Si(001)-(2×1) with all other surface sites capped by H, reaction SbH3(g) → SbH2* + H* (dissociative adsorption) at the two atoms of one dimer (bare Ge and bare Ge), 2.36 nm² cell
functional: transition-state theory on RPBE//r2SCAN+rVV10
remark: r2SCAN+rVV10 missed its lab check on barriers
log₁₀ of the rate of crossing the barrier from the gas, per free site, in s⁻¹, at p = 1 Torr and T = 400 °C: -0.2
log₁₀ of the rate of crossing the barrier from the gas, per free site, in s⁻¹, at p = 1 Torr and T = 600 °C: 0.4
log₁₀ of the rate of crossing the barrier from the gas, per free site, in s⁻¹, at p = 1 Torr and T = 800 °C: 0.7
log₁₀ of the rate of crossing the barrier from the gas, per free site, in s⁻¹, at p = 1 Torr and T = 1000 °C: 1.0

amorphous In-Ga oxide (In:Ga = 1:1), Ga atom (bonded to 4 O; 2.74 Å from the defect) at an O vacancy holding two H (charge +2; as one H on metal and a hydroxyl; the missing O was bonded to 1 In and 2 Ga; nearest metals Ga at 1.6 Å, In at 2.1 Å, Ga at 2.7 Å, Ga at 3.0 Å and In at 3.2 Å)
functional: HSE06 on r2SCAN geometries
remark: such values missed their lab check; a learned potential made the glass
⁷¹Ga quadrupole coupling C_Q (eQV_zz/h): -25.9 MHz

In3AlAs4 (P-43m), interstitial Ni, an ordered alloy
functional: r2SCAN+rVV10
nearest-neighbour distance dNN of Ni (neighbour: As), charge +1: 2.37 Å

bilayer of a-HfO2 on top of a-InGa3Zn2O8, O atom (bonded to 3 Ga at 1.86 to 2.02 Å and 1 Zn at 2.12 Å; 6.3 Å into the amorphous InGa3Zn2O8 from the interface) in a stack
functional: PBEsol ΔSCF on HSE06 geometries
remark: atoms' shifts narrowly missed their lab check; one small model of the interface
O 1s chemical shift from the average binding energy in the bulk-like region of the amorphous InGa3Zn2O8: 0.98 eV
O 1s BE shift due to initial-state effects, relative to the average BE inside the a-InGa3Zn2O8 layer: 0.91 eV
final-state contribution to the O 1s core-level shift relative to the mean line inside the amorphous InGa3Zn2O8: 0.07 eV